1. isolated neutral Lu–Ta diatomic system, lowest electronic state found, the interaction energy over the bare nuclei's repulsion: scalar-relativistic r²SCAN (remark: not checked against measurements) φ(r = 0.4 Å) 0.0528, φ(r = 0.45 Å) 0.0413, φ(r = 0.5 Å) 0.0324, φ(r = 0.6 Å) 0.0199, φ(r = 0.7 Å) 0.0124, φ(r = 0.8 Å) 0.00796